1. monoclinic ZrO2 in P21/c, Nb on Zr's site next to interstitial O, charge -1, atom: Zr with 8 O at 2.07 to 2.39 Å, 2.2 Å from the defect: r2SCAN Bader charge of Zr (ground state) 2.66 e, change in the Bader charge of Zr (from the perfect crystal) 0.00 e